Within DFT-r2SCAN, the (100) surface of CoTeO3 (Pnma) (12.0 Å film) (remark: not the ground state) is found to have an electron affinity of 4.63 eV.
Within DFT-PBEsol, Ga substituting for Ti in A15 Ti3Ir (Pm-3n) (1 in 24) is found to have a density of states within about 0.4 eV of the Fermi level of 1.228 states/eV per atom.
A (10-10)-oriented surface of Sc₃ZnGa₃Ge₂ (P-62m) (5.9 Å film) was studied in DFT-HSE06 (remark: doubtful: it includes the strain energy of another functional's geometry), where its surface energy equals 1.01 J/m2.
Within DFT-PBEsol, NaMoO₃F (P2₁/m) is found to have a volume of 13.6 Å³/atom.